Computed values

zinc-blende SnC | DFT-PBE | VRH shear modulus G 87.25 GPa | modulus of elasticity (Hill average) 208.8 GPa | elastic constant C11 192.3 GPa | elastic constant C12 76.14 GPa | elastic constant C44 114.6 GPa
ordered Hf0.75Zr0.25O2 (P-4m2), biaxial ε∥ = +2%, (100) plane | DFT-r2SCAN | cell volume per atom 11.3 Å3/atom